Simulation summary

compound, case, theory, remark, "log10 of the defect diffusion coefficient in cm²/s at 100 °C, with the Fermi level at the CBM and trapping at charge 0", "log10 of the defect diffusion coefficient in cm²/s at 200 °C, with the Fermi level at the CBM and trapping at charge 0", "log10 of the defect diffusion coefficient in cm²/s at 300 °C, with the Fermi level at the CBM and trapping at charge 0", "log10 of the defect diffusion coefficient in cm²/s at 400 °C, with the Fermi level at the CBM and trapping at charge 0"
oxygen vacancy in amorphous indium–gallium oxide (In:Ga atomic ratio 1:5), 180-atom sample no. 1, HSE06 + transition-state theory with r2SCAN prefactors, a learned potential made the glass; not checked against measurements, -23.1, -18.7, -15.7, -13.6